Simulation summary

Calculations on an O atom (bonded to 4 In; 2.52 Å from the defect) at an O vacancy (charge 0; the missing O was bonded to 2 In, 1 Ga and 1 Zn; nearest metals Ga at 1.7 Å, In at 2.1 Å, In at 2.4 Å, Zn at 2.7 Å and Zn at 2.9 Å) in amorphous oxide with a metal composition of In:Ga:Zn = 2:1:3 with DFT-r2SCAN (remark: such values missed their lab check; a learned potential made the glass; it may ionize in a larger cell) yield a quadrupole coupling C_Q of ¹⁷O of -3.26 MHz and a field-gradient asymmetry η of 0.46.
With harmonic transition-state theory on optB88-vdW//rev-vdW-DF2, we obtain for the reaction Ru(cymene)* → Ru* + cymene* on Ru(10-11) (cymene: p-cymene) (remark: the same calculation in rev-vdW-DF2 missed its lab check on barriers; the path may rise further; only an estimate, as no saddle converged) a log10 of the forward rate constant in s⁻¹ (200 °C) of 1.9, a log10 of the forward rate constant in s⁻¹ (300 °C) of 3.9, a log10 of the forward rate constant in s⁻¹ (400 °C) of 5.3 and a log10 of the backward rate constant in s⁻¹ (300 °C, per site at unit coverages) of 2.2.
With r2SCAN+rVV10//rev-vdW-DF2, we obtain for CH2CHCHC* → CHCHCHC* + H* on Al/Ni-terminated NiAl(110) (remark: not checked against measurements) a reaction energy (each species adsorbed separately) of -0.18 eV.
Calculations on Cu 6-atom cluster supported on TiN(111) with a complete O layer occupying the next layer of N sites (not reacted with the substrate) with RPBE (remark: the same calculation in r2SCAN+rVV10 missed its lab check; an idealized termination; the flat form isn't level) yield an energy of the heaped or upright form less the flat-lying form of -1.20 eV.
With DFT-PBEsol, we obtain for substitutional Ti complexed with a single vacancy (Ti(Au)–V(Au)) in face-centered cubic Au (in the lowest-lying minimum on its diffusion path) (remark: this method missed its lab check) a lowest principal value of the elastic dipole (positive if it expands the crystal) of -9.6 eV, a middle principal value of the elastic dipole (positive if it expands the crystal) of -9.3 eV and a highest principal value of the elastic dipole (positive if it expands the crystal) of -9.3 eV.
Calculations on an O interstitial (O(i)) in monoclinic Al8Mo3 (space group C2/m) (β = 101°) with RPBE + defect scattering theory (remark: not checked against measurements; only the initial slope, as a whole at.% may add far less; may not be converged with the cell's size) yield a residual resistivity in the dilute limit (averaged over directions) of 12700 μΩ cm per at.%.
Calculations on a C-for-Si substitution complexed with an O vacancy (C(Si)–V(O)) in alpha-quartz SiO2 (space group P3221) (charge +1, spin 1/2, about C1 symmetry, nucleus: O with 2 Si at 1.62 Å, 1.62 Å from the atom with the most spin, the lower in isotropic coupling's size of 2 such) with PBEsol on HSE06 geometries (remark: this charge is never the stable one) yield an isotropic ¹⁷O hyperfine coupling a of -88.9 MHz, an axial ¹⁷O hyperfine coupling b (A∥ = a + 2b) of -7.18 MHz, a quadrupole coupling eQVzz/h of ¹⁷O of -5.20 MHz and a net spin on the atom (in its Voronoi cell) of 0.055 electrons.
With DFT-HSE06, we obtain for a Si-for-Hf substitution complexed with an O vacancy (Si(Hf)–V(O)) in monoclinic HfO2 (space group P21/c) (lowest-energy configuration for each charge state) (remark: not checked against measurements) a transition level above valence band (0/-1) of 4.52 eV, a pressure coefficient of the transition level's height above the valence band (0/-1) of 5 meV/GPa and a pressure coefficient of the transition level's depth below the conduction band (0/-1) of -5 meV/GPa.
Calculations on polar orthorhombic (Pca21) Hf0.5Zr0.5O2 (clamped to the polar phase's (111) plane at 0% biaxial strain, in its own lowest orientation, one quasi-random Hf16Zr16O64 cell) with DFT-r2SCAN (remark: not checked against measurements) yield an energy relative to the polar Pca21 film of 0.0 meV per formula unit.
Calculations on the aqueous cleavage of the Si-N bond of Si(NH2)3-NH2 (a cluster model of silicon nitride) by HO2⁻ (keeping its O-O bond) (3 added explicit waters, c(etchant) = 1 mol/L, along the associative path) with DLPNO-CCSD(T)/CBS//B3LYP-D4 plus ωB97M-V/SMD solvation (remark: this method missed its lab check; in ωB97M-V/SMD it lies below a neighboring minimum, so is no barrier from that side) yield a Gibbs energy of the second transition state relative to the separated reactants (H transfer, 25 °C) of 36.8 kJ/mol.
With ωB97X-D3(BJ), we obtain for gaseous ZrMe3⁺ (singlet, cation of: trimethylzirconium) a zero-point energy of 2.763 eV.
Calculations on an O atom (bonded to 3 In and 1 Zn; 2.71 Å from the defect) at an O vacancy holding one H (charge +1; as H on metal; the missing O was bonded to 2 In and 2 Zn; nearest metals Zn at 1.8 Å, In at 2.1 Å, In at 2.5 Å, Zn at 2.6 Å and In at 3.1 Å) in amorphous In-Ga-Zn oxide (In:Ga:Zn = 3:1:2) with LAK on r2SCAN geometries (remark: such values missed their lab check; a learned potential made the glass) yield a quadrupole coupling C_Q of ¹⁷O of -2.22 MHz.